Computed values

Q: What does r²SCAN give for cubic TaW7(100) (space group Im-3m, cubic) (terminated by half a plane of W over TaW3)?
A: The work function is 3.72 eV.

Task: estimate the HSE result for the V_S defect in orthorhombic Cu2MgSiSe2S2 (space group Fmm2, orthorhombic).
Answer: transition level above valence band (+2/0) 0.54 eV, transition level below conduction band (+2/0) 1.87 eV, transition level above valence band (0/-1) 1.89 eV, transition level below conduction band (0/-1) 0.52 eV, transition level above valence band (-1/-2) 2.13 eV and transition level below conduction band (-1/-2) 0.28 eV

Task: estimate the HSE result for a nearest-neighbor C_S–O_S pair in 2H-WS2 (space group P6_3/mmc, hexagonal) (remark: C_S–O_S(0) has its parts in two layers).
Answer: binding energy (positive if they attract) (Fermi level at the valence band's top) 0.00 eV and binding energy (positive if they attract) (between neutral defects) 0.00 eV

Task: estimate the r²SCAN result for a random mixed crystal of LuAg3Au (space group I4/m, tetragonal).
Answer: mixing energy -32.6 meV/atom, interaction parameter -0.217 eV per shared site, density 12.42 g/cm³ and volume above Vegard's law 0.0 %